Simulation summary

*MoO₂F → *MoO₂ + *F over Mo(111) by rev-vdW-DF2 (remark: the saddle has no imaginary mode on a rigid slab) => Mo–F distance in the transition state, breaking bond 3.32 Å, Q_ads^TS (Bader, net) -2.08 e, zero-point energy contribution to the forward activation barrier -0.02 eV